Simulation summary

PBE run on MnP-type NiSi (space group Pnma), (001) surface, d_slab = 11.2 Å finished: D(E) averaged from about 0.2 eV below to about 0.2 eV above EF = 0.416 states/eV per atom
PBEsol run on TaSi2 (space group P3112) finished: D(E) averaged from about 0.4 eV below to about 0.4 eV above EF = 0.307 states/eV per atom
PBE run on TaNbAsP (space group Imm2) finished: D(E) averaged from about 0.2 eV below to about 0.2 eV above EF = 0.141 states/eV per atom
PBEsol run on HfZrO4 (space group Pc), (010) surface, d_slab = 10.1 Å finished: surface formation energy = 1.89 J/m^2